At the HSE06, on the structure from r²SCAN+rVV10, of the electrons alone, at long wavelengths level, triclinic mercury(II) metavanadate in P-1 shows a refractive index in HSE06 of 2.125 and a birefringence in HSE06 of 0.352.
According to HSE06, on the structure from optB86b-vdW, of the electrons alone, at long wavelengths, rhombohedral AlSiS3 in R-3 has a refractive index in HSE06 of 2.401 and a birefringence in HSE06 of 0.467.